formula	symmetry	method	lightness (L*)	CIELAB a*	color parameter b*	chroma (C*$_{ab}$)
ScRuSn$_2$	I4/mmm, no. 139	r²SCAN	82	-1	0.00	1
SrPdSn$_2$	Cmcm, no. 63	r²SCAN	73	4	2	5
MgZr2Co2	P4/mbm	r²SCAN	78	2	2	3
Ca$_3$AgAu$_6$Ge$_4$	Imm2, no. 44	r²SCAN	78	1	0.00	1
Sc2Se	P63/mmc	r²SCAN	66	3	10	10
La$_2$Rh$_3$PtSi$_4$	P-4m2, no. 115	r²SCAN	73	6	4	7
Tm$_2$NiSn$_6$	Cmmm, no. 65	r²SCAN	81	2	3	4
CaLaNi$_6$Pt$_2$B$_2$	P6/mmm, no. 191	r²SCAN	77	1	1	2